| Formula | Space group | Functional | Result |
|---|---|---|---|
| BaPbTiSnO6 | Pmmm | HSE06 | shear modulus (Hill average) 98.64 GPa; Young's modulus (Hill average) 249.7 GPa; Poisson's ratio (Hill average) 0.266; longitudinal speed of sound in a polycrystal 6.323 km/s; transverse speed of sound in a polycrystal 3.571 km/s; elastic Debye temperature 502.5 K |
| ordered FeSbSe₀.₅S₀.₅ | P1̄, triclinic | MACE-MPA-0 (machine-learned potential) | shear modulus (Hill average) 77.18 GPa; Young's modulus (Hill average) 189.1 GPa; highest zone-centre vibration of the computed cell 352.9 cm⁻¹; energy of mixing from FeSbSe and FeSbS in the P21/c structure 12.49 meV/atom; Poisson's ratio (Hill average) 0.225; longitudinal speed of sound in a polycrystal 5.409 km/s |